Simulation summary

With transition-state theory on optB88-vdW//r2SCAN+rVV10, we obtain for diethylzinc adsorbed on a full inhibitor layer of (dimethylamino)trimethylsilane (bound by SiMe3(NMe2) + H* → SiC3H9* + C2H7N; 2.5 per nm²), less one molecule per cell, on non-crystalline HfO<sub>2</sub> with 6.7 surface OH groups per square nanometer (at a gas pressure of 10 Pa, in a 1.19 nm² simulation cell) (remark: not checked against measurements; one patch of a glass that a learned potential made; with estimated vibrations) a log10 θ<sub>mol</sub>,eq (fractional, non-reactive) at 250 °C of -4.3.
With transition-state theory on optB88-vdW//r2SCAN+rVV10, we obtain for bis(ethylcyclopentadienyl)ruthenium adsorbed on a full inhibitor layer of (dimethylamino)dimethyl(3,3,3-trifluoropropyl)silane (bound by SiMe2(C2H4CF3)(NMe2) + H* → SiC5H10F3* + C2H7N; 2.1 per nm²) on amorphous SiO2 with 4.1 OH per nm² (1.45 nm² cell, gas at 10 Pa) (remark: not checked against measurements; one patch of a glass that a learned potential made; the slab has a lower form; with estimated vibrations) a log10 θ<sub>mol</sub>,eq (fractional, non-reactive) at 250 °C of -4.7.
Calculations on MoCl5 adsorbed on clean Cu(110) (at a gas pressure of 10 Pa, in a 1.08 nm² simulation cell) with transition-state theory on r2SCAN+rVV10 yield a log10 θ<sub>mol</sub>,eq (fractional, non-reactive) at 250 °C of 0.0.
Calculations on (dimethylamino)trimethylsilane adsorbed on θ-TaN(0001), with a full layer of NH in the places of the next N (0.89 nm² cell, gas at 10 Pa) with transition-state theory on rev-vdW-DF2//r2SCAN+rVV10 (remark: not checked against measurements; a structure isn't fully relaxed; its electronic state is in doubt) yield a log10 θ<sub>mol</sub>,eq (fractional, non-reactive) at 250 °C of -8.6.